Computed values

At the DFT-PBEsol level, GaRbH4 (F-43m, No. 216) (window: 1500 3000) shows a dominant Raman peak position (1500–3000 cm⁻¹ window) of 1790 cm-1, a dS/dΩ of the strongest Raman line within 1500–3000 cm⁻¹ of 999.4 10⁻⁹ per cm and steradian, a combined scattering efficiency of all Raman peaks from 1500 to 3000 cm⁻¹ (longitudinal optical phonons omitted) of 1294.0 10⁻⁹ per cm and steradian, a contribution of the strongest Raman mode between 1500 and 3000 cm⁻¹ to the total peak area above 50 cm⁻¹ (without longitudinal optical modes) of 61 % and a frequency of the highest optical mode at q = 0 neglecting LO–TO splitting of 1790 cm-1.